| formula | space group | system | theory | remark | result |
|---|---|---|---|---|---|
| gurimite (barium orthovanadate) | - | (10-11) surface plane | r2SCAN+rVV10 | - | specific surface energy 0.82 J/m^2 |
| PtAu7 | Fm-3m, no. 225 | - | r2SCAN meta-GGA | - | bulk elastic modulus 168 GPa |
| Cu3SeBr2 | Imm2, no. 44 | - | r2SCAN meta-GGA | - | density 5.40 g/cm³; energy relative to competing phases 31 meV per atom; cohesive energy of the solid 3.11 eV/atom; density of states at the Fermi energy 0.52 per eV per atom |
| TiRhGa | P6_3/mmc, no. 194 | - | r2SCAN+rVV10 | - | magnetic moment per atom 0.00 μB/atom |
| CuP2 | P21/c | - | an optimally tuned hybrid (PBE-based) | - | tuned amount of Fock exchange in the short range 18.3 %; quadratic spread of the Wannier function used to tune the functional 2.14 Å² |
| Mg2HgSe3 | Cmc2_1, no. 36 | - | HSEsol | - | ε(0) 9.1 |
| Cs2In2(Te4O10)(TeO3)2 | P-1, no. 2 | - | r2SCAN meta-GGA | - | G-modulus 18 GPa; modulus of elasticity in tension 47 GPa |
| Zn3BeS4 | I-42m, no. 121 | temperature: 300 | r2SCAN meta-GGA | - | c-axis lattice thermal conductivity at room temperature from the Boltzmann transport equation with r2SCAN 19.75 W m-1 K-1; relative increase in r²SCAN κ_lat at room temperature on removing phonon-isotope scattering 6.3 % |
| Li3CuO2F2 | Cmmm, no. 65 | - | r2SCAN+U+rVV10 | - | G-modulus 62 GPa; modulus of elasticity in tension 151 GPa |
| Gd2MoO6 | I4_1/acd, no. 142 | - | r2SCAN+U | without LO-TO splitting | highest Γ-point phonon frequency 916 cm⁻¹ |
| zinc-blende aluminum nitride(110) slab | - | - | r2SCAN+rVV10 | - | specific surface energy 2.72 J/m^2 |
| AuTl3Bi | P4_2/mnm, no. 136 | - | r2SCAN meta-GGA | - | formation energy per atom -0.03 eV/atom |
| Y3AlO | Pm-3m, no. 221 | - | r2SCAN, from the Fermi surface | - | average unscreened plasma frequency 3.97 eV |
| La3BiO7 | Cmcm, no. 63 | - | r2SCAN meta-GGA | - | κ_L along the highest-κ direction at room temperature (r2SCAN, BTE) 4.30 W m-1 K-1 |
| Fe5Co6Al | Immm, no. 71 | - | r2SCAN, from the optical spectrum | - | Drude plasma frequency 6.05 eV |
| Lu6Te2S | P21/c | (100) surface | r2SCAN meta-GGA | - | specific surface energy 0.91 J/m^2 |